Simulation summary

compound, space group, method, remark, magnetization M [μB per atom]
As4Co3CuTa, "P21/m, No. 11", r2SCAN+rVV10, the magnetic order is undecided, 0.0